DFT results

Calculations on a (11-20)-oriented surface of TaVB4 (#191) (9.1 Å thick film) with LDA (remark: doubtful: it includes the strain energy of another functional's geometry) yield a surface energy of 3.34 J/m2.
With r2SCAN, we obtain for the (100) surface of Nb3Ru4Cu (I4/mmm) (8.8 Å film) a surface energy of 2.48 J/m2.
Calculations on a (010)-oriented surface of K2AuAgO4 (#38) (10.7 Å thick film) with HSEsol (remark: doubtful: it includes the strain energy of another functional's geometry) yield a surface energy of 0.21 J/m2.
Calculations on a (010)-oriented surface of RaCoN3 (#12) (6.7 Å thick film) with PBEsol yield a surface energy of 0.45 J/m2.